First-principles data

compound & symmetry & system & functional & remark & result \\
\hline
the gas-phase dissociative electron attachment e⁻ + Ta(SiCl3)Cl4 → Ta(SiCl3)Cl3⁻ + Cl & - & - & r2SCAN-D4//ωB97X-D3(BJ) & not checked against measurements & thermochemical threshold energy at 0 K 1.22 eV \\
a-Al$_2$O$_3$ (7.2 OH/nm²) & - & Mo(C6H6)2 adsorbed on a full inhibitor layer of acetylacetone (enol) (bound by Hacac + OH* → C5H7O2* + H2O; 3.6 per nm²), supercell area of 1.11 nm² & r2SCAN+rVV10 & not checked against measurements; a structure isn't fully relaxed; one patch of a glass that a learned potential made; the slab has a lower form & molecular adsorption energy (negative if bound) -0.68 eV \\
*CH$_3$N(C)CH$_2$ → *CH$_3$N(C)CH + *H over Ni(111) & - & - & optB88-vdW//rev-vdW-DF2 & the same calculation in rev-vdW-DF2 missed its lab check & activation barrier from the adsorbed reactant 0.83 eV \\
InP & - & point defect Be$_\text{In}$, -1 charge state, 1 × 10²⁰ defects per cm³, excluding phonon scattering by free carriers & PBEsol (partly with r2SCAN force constants) + T-matrix and Boltzmann transport & the same calculation in r2SCAN missed its lab check on dopants that give free carriers; the defect's scattering is probably a little low & mean phonon-defect scattering rate (0.5 THz) 0.064 ns⁻¹; mean phonon-defect scattering rate (1 THz) 1.4 ns⁻¹; mean phonon-defect scattering rate (1.5 THz) 11 ns⁻¹; mean phonon-defect scattering rate (2 THz) 52 ns⁻¹; mean phonon-defect scattering rate (3 THz) 270 ns⁻¹ \\
reaction Mo(acac)3(g) + 9 HCOOH(g) → Mo(s) + 24 CO(g) + 39/2 H2(g) & - & acac: acetylacetonate & r2SCAN+rVV10//rev-vdW-DF2 & this method missed its lab check, putting depositions too far uphill & electronic reaction energy 36.27 eV; reaction free energy with each gas at 1 bar (200 °C) 8.63 eV; reaction free energy with each gas at 1 bar (300 °C) 3.97 eV; reaction free energy with each gas at 1 bar (400 °C) -0.71 eV \\
H$_3$O⁺-mediated In–N bond hydrolysis in In(OH)$_2$(H$_2$O)–NHIn(OH)$_2$(H$_2$O) (InN cluster model) in aqueous solution & - & 1 M etchant, +3 explicit H2O, hydrolytic cleavage & ωB97M-V/SMD//B3LYP-D4 & this method missed its lab check; includes the metal's uptake of water; the metal may hold too few waters; forms with a further bridge, which can be much lower, were left out & Gibbs energy of the reactant complex relative to the separated reactants (25 °C) -75.4 kJ/mol; Gibbs energy of the transition state relative to the separated reactants (In-N breaks and 2 H transfers, 25 °C) 1.7 kJ/mol; Gibbs energy of the product complex relative to the separated reactants (25 °C) -66.8 kJ/mol \\
InAs & - & vacant As lattice site, charge state +1 & PBEsol (partly with r2SCAN force constants) + T-matrix & not checked against measurements; the defect's scattering is probably a little low; a weak resonance can come from the cell's size; the host's gap nearly or wholly closes in this functional; a lower structure may have been missed; this charge state may not be the stable one & resonant phonon-scattering frequency 2.2 THz \\
polar Pca2₁ phase of Hf$_{0.5}$Zr$_{0.5}$O$_2$ with 3.12 cat.% Sr and compensating vacancies on 1.56% of O sites & - & (111) layer biaxially strained by +1%, one Zr$_{16}$Hf$_{15}$SrO$_{63}$ quasirandom cell, no configurational averaging & PBEsol & not checked against measurements & mean static permittivity (at fixed strain) 25.5; static permittivity normal to the film (at fixed strain) 25.0; mean optical permittivity 5.26; static permittivity along the long axis a (at fixed strain) 22.2; static permittivity along b (at fixed strain) 27.5; static permittivity along the polar axis c (at fixed strain) 26.8 \\
clean Ir(111) surface & - & etch step O3(g) → O (on 1 Ir) + O2 (on 2 Ir) (O3 breaking its O-O bond), cell area 1.02 nm² & r2SCAN+rVV10 & not checked against measurements; no saddle was found & activation barrier (from the start of the path) 0.00 eV \\
amorphous oxide with a metal composition of In:Ga:Zn = 1:3:2 & - & Zn atom (bonded to 4 O at 1.91 to 2.06 Å), quenched structure 5, no defects & r2SCAN with semicore states & such values missed their lab check; a learned potential made the glass; the sign means little, as η is near 1 & quadrupole coupling C_Q of ⁶⁷Zn 12.6 MHz \\
amorphous In-Ga-Zn oxide (In:Ga:Zn = 10:1:1) & - & In atom (neighbours O at 2.04, 2.06, 2.07, 2.21 and 2.23 Å; nearest metal In at 3.08 Å; 4.57 Å from the defect) at an O vacancy (charge +1; the missing O was bonded to 3 In; nearest metals In at 1.7 Å, In at 2.2 Å, In at 2.3 Å, In at 3.2 Å and In at 3.6 Å) & HSE06 on r2SCAN geometries & not checked against measurements; a learned potential made the glass; this method's Ga and In couplings were 30 to 70% too small in two measured radicals; the isotropic part lacks core polarization; this form is never the stable one in HSE06 & isotropic ¹¹⁵In hyperfine coupling 49.0 MHz; principal ¹¹⁵In hyperfine value (smallest in size) 45.3 MHz; principal ¹¹⁵In hyperfine value (middle in size) 45.8 MHz; principal ¹¹⁵In hyperfine value (largest in size) 55.8 MHz \\
(Ca, Si)-codoped w-GaN with Ca on 16.7% and Si on 16.7% of cation sites & - & (0001) layer biaxially strained by -2%, one Ga$_{32}$Ca$_8$Si$_8$N$_{48}$ quasirandom cell, no configurational averaging & r2SCAN & not checked against measurements & longitudinal sound speed along c at open circuit 7.72 km/s \\
Si–Si bond scission by OH⁻ in water for the silicon model cluster SiHF$_2$–SiH$_3$ & - & associative attack at 1 molar etchant, with 3 more water molecules included explicitly & r2SCAN-D4/SMD//B3LYP-D4 & this method missed its lab check & Gibbs energy of the reactant complex relative to the separated reactants (25 °C) 31.1 kJ/mol; Gibbs energy of the first intermediate relative to the separated reactants (adduct, 25 °C) -55.6 kJ/mol; Gibbs energy of the second transition state relative to the separated reactants (Si-Si breaks, 25 °C) -13.1 kJ/mol; Gibbs energy of the second intermediate relative to the separated reactants (with the bond broken and a new group on the center, 25 °C) -21.7 kJ/mol; Gibbs energy of the third transition state relative to the separated reactants (2 H transfers, 25 °C) -26.5 kJ/mol; Gibbs energy of the product complex relative to the separated reactants (25 °C) -169.3 kJ/mol \\
zinc-blende AlAs & F-43m & interstitial H, charge +1, Cs but nearly C3v symmetry, local vibrational mode: the highest of 6, mainly a stretch of As-H & PBEsol at r2SCAN's lattice & rough, as the stretch pulls hard on its neighbours & harmonic wavenumber (64-site cell, one k-point) 1929 cm-1 \\
gaseous [GaMe2(OiPr)]2 & - & - & PBE0-D3(BJ) & - & Ga-C distance (centre to ligand) 1.958 Å; Ga-O distance (centre to ligand) 1.961 Å; intrinsic atomic orbital charge on the central Ga 0.96 e; Bader charge on the central Ga 1.55 e; distance between the two central atoms 2.978 Å \\
monoclinic ZrO$_2$ & - & point defect C$_\text{i}$, charge -1, spin 1/2, about C1 symmetry, nucleus: Zr with 7 O at 2.13 to 2.33 Å and 1 C at 2.19 Å, 2.19 Å from the atom with the most spin & HSE06 & this charge is never the stable one; the isotropic part is numerically unsure by about 3 MHz; the isotropic part lacks core polarization & principal ⁹¹Zr hyperfine value (smallest in size) -5.07 MHz; principal ⁹¹Zr hyperfine value (middle in size) -5.77 MHz; principal ⁹¹Zr hyperfine value (largest in size) -15.6 MHz \\
α-quartz SiO2(0001) with 9.7 geminal silanols per nm² & - & etch step (*O)2Si(OH)2 + COF2(g) → (*O)2SiF(OH) + COF(OH)(g) (COF2 replacing OH), 1.44 nm² cell & rev-vdW-DF2//r2SCAN+rVV10 & not checked against measurements & adsorption energy before reaction (negative if bound) -0.24 eV; reaction energy (from the separated reactants to the separated products) -0.45 eV; reaction energy (from the separated reactants to the adsorbed products, before desorption) -1.18 eV; desorption energy of the gaseous product 0.73 eV \\
clean Ru(0001) surface & - & Cl atom (in Cl3Si; bonded to Si) of reacted SiCl4 (split into Cl3Si (on Ru) and Cl (on Ru)), coverage 0.99 × 10¹⁴ cm⁻² & r2SCAN on r2SCAN+rVV10 geometries & other products may be lower & Bader charge of Cl (ground state) -0.73 e; Bader charge of Cl (with the core hole, counting its charge) -0.05 e; adsorbate's gain of Bader electrons with the core hole (which overstates the charge transfer) 0.73 \\
SrHfO$_3$ (perovskite, 8 f.u.) with 1 Y-for-Hf and 1 Ta-for-Hf substitutions & - & stress-free P$\bar{1}$ cell, most stable atomic arrangement found & r2SCAN+rVV10 & not checked against measurements & share of O in the valence band edge 0.86; share of Y in the valence band edge 0.10; share of Ta in the conduction band edge 0.47; share of Hf in the conduction band edge 0.39; share of O in the conduction band edge 0.09; share of Sr in the conduction band edge 0.05 \\
interstitial O in amorphous In-Ga-Zn oxide (In:Ga:Zn = 2:3:1) & - & at a site where it rests at charge 0 as a peroxide ion, with O bonded to Ga at 1.93 Å, In at 2.18 Å, In at 2.41 Å, and O bonded to Ga at 2.04 Å, Ga at 2.25 Å, Fermi level at the conduction band minimum, against ½O2 & HSE06 & a learned potential made the glass; not checked against measurements, and a related check on crystals missed; one site in one model & formation energy (charge 0) 1.07 eV; formation energy (charge -2) -1.33 eV \\
amorphous In-Ga-Zn oxide (In:Ga:Zn = 2:1:2) & - & O atom (bonded to 1 Ga and 3 Zn; 3.01 Å from the defect) at interstitial H (charge +1; as a hydroxyl; nearest metals Ga at 2.3 Å, Ga at 2.5 Å, Zn at 2.7 Å, Ga at 3.3 Å and In at 3.3 Å) & HSE06 on r2SCAN geometries & such values missed their lab check; a learned potential made the glass; includes a lasting rearrangement of the glass & quadrupole coupling C_Q of ¹⁷O 2.63 MHz \\
adsorbate-free (010) face of NiSi (Miller indices referred to the Pnma cell with b shortest) & - & (dimethylamino)trimethylsilane adsorbed, supercell area of 1.13 nm² & r2SCAN+rVV10 & the slab has a lower form & shortest distance from the molecule's N to the surface's Si 2.02 Å; elongation of the molecule's most stretched Si-N bond on adsorption 7 %; net Bader charge of the adsorbed molecule -0.09 e \\
nitrogen incorporated in place of oxygen in an amorphous oxide of In, Ga and Zn in the atomic ratio 1:1:2 & - & on a threefold-coordinated O site with Ga (1.86, 1.88 Å) and Zn (1.99 Å) neighbors in the pristine host & HSE06 (relaxed in HSE06) & a learned potential made the glass; not checked against measurements, and a related check on crystals missed; the RPA puts such levels lower in energy; one site in one model; includes a lasting rearrangement of the glass & transition level below conduction band (+1/-1) 1.22 eV \\
gallium zinc oxide (amorphous, 1 Ga per 2 Zn) & - & O atom (bonded to 1 Ga and 2 Zn; 3.70 Å from the defect) at an O vacancy (charge +2; the missing O was bonded to 4 Zn; nearest metals Zn at 2.1 Å, Zn at 2.4 Å, Zn at 2.5 Å, Zn at 2.9 Å and Ga at 3.0 Å) & r2SCAN & not checked against measurements; a learned potential made the glass; includes a lasting rearrangement of the glass; without the cell's charged background, about 0.2 eV higher per unit of positive charge; with the core hole its sign may differ & initial-state O 1s binding-energy shift (relative to its element's mean in the defect-free film) 0.28 eV; initial-state O 1s binding-energy shift (relative to the same atom without the defect) 0.18 eV \\
gaseous Au(N2) & - & name: (dinitrogen)gold & ωB97M-V//ωB97X-D3(BJ) & not checked against measurements; unsure, as CCSD(T) disagrees & vertical electron affinity 1.86 eV; adiabatic electron affinity 1.90 eV; anion vertical detachment energy 1.91 eV \\
Si$_{0.5}$Ge$_{0.5}$(100)-(2×1) with one H on each dimer atom, after exchanging 3.3 H per nm² for Br & - & reaction H(surface) + HBr(g) → Br(surface) + H2(g), cell area 1.23 nm² & rev-vdW-DF2//r2SCAN+rVV10 & r2SCAN+rVV10 missed its lab check on metals; one random arrangement of the alloy & mean reaction energy (from zero up to this coverage) -0.92 eV; mean reaction energy (from 1.6 per nm² up to this coverage) -0.92 eV \\
gallium zinc oxide (amorphous, 2 Ga per 1 Zn) & - & O atom (bonded to 2 Ga; 2.82 Å from the defect) at an O vacancy (charge +2; the missing O was bonded to 3 Ga; nearest metals Ga at 2.4 Å, Ga at 2.5 Å, Ga at 2.6 Å, Ga at 2.8 Å and Zn at 3.0 Å) & LAK on r2SCAN geometries & such values missed their lab check; a learned potential made the glass; includes a lasting rearrangement of the glass & quadrupole coupling C_Q of ¹⁷O -4.88 MHz \\
Si$_2$N$_2$O & - & lattice O atom given an initial recoil energy, single 10.9 eV recoil event, 200-atom sinoite supercell with a > b > c at 0 K, struck atom 2-fold coordinated by Si, momentum along [-0.25 0.08 -1], at 75° to the direction of a bonded atom, initial line of flight passing 0.5 Å from the Si atom 4.8 Å ahead & RPBE on r2SCAN geometries & not checked against measurements & energy stored in the relaxed damage 6.41 eV \\
m-HfO$_2$(001) on a-SiO$_2$ & - & Si atom (bonded to 4 O at 1.59 to 1.64 Å; 2.2 Å from the defect's centre; 3.0 Å into the amorphous SiO2 from the interface) at interstitial H (charge +1; 2.2 Å into the amorphous SiO2 from the interface) in a stack & r2SCAN ΔSCF on HSE06 geometries & atoms' shifts narrowly missed their lab check; one small model of the interface; includes a wider rearrangement of the stack; the frozen core made Si's shifts 12% too large in test molecules & core-level Si 2p binding-energy shift (relative to the mean line inside the amorphous SiO2 without the defect) -0.10 eV \\
CH$_3$NCH on δ-Ni$_2$Si(100), Ni-terminated, in the b < a < c axis setting & - & - & rev-vdW-DF2 & - & shortest bond from adsorbate C to surface Ni 1.88 Å; shortest bond from adsorbate N to surface Ni 1.93 Å; longest C-H bond length within the adsorbate 1.11 Å; longest C-N bond length within the adsorbate 1.46 Å \\
Al(C$_2$H$_5$)$_3$ on the C$_2$H$_5$-modified RuAl(100) slab (aluminum termination, initial C$_2$H$_5$ surface density 4.7 per nm²) & - & A = 1.07 nm² & RPBE//rev-vdW-DF2 & the same calculation in rev-vdW-DF2 missed its lab check on clean surfaces; it binds differently on the clean surface & change in adsorption energy from the clean surface (positive if weaker) 0.82 eV \\
bare TiN(100) & - & surface Ti atom (bonded to 5 N, and to N of the adsorbate; 0.1 Å below the adsorbate-free surface's top heavy atom) beside intact adsorbed NEt3, coverage 0.86 per nm² & PBEsol ΔSCF on r2SCAN+rVV10 geometries & its lab check passed, but had no case like this; its calibration, in a metal, may not carry over & core-level Ti 2p3/2 binding energy (from the Fermi level, calibrated to one measured line) 454.91 eV \\